First-principles data

adsorbate-free wurtzite-type ZnO(10-10), surface Zn atom (bonded to 3 O, and to F of the adsorbate; 0.2 Å above the adsorbate-free surface's top heavy atom; one of 2 alike) beside reacted ClF3 (split into ClF2 (on O and Zn) and F (on Zn)), coverage 0.75 per nm² by PBEsol ΔSCF on r2SCAN+rVV10 geometries (remark: its lab check passed, but had no case like this; other products may be lower) → Zn 2p3/2 core-level shift with respect to the substrate line 0.75 eV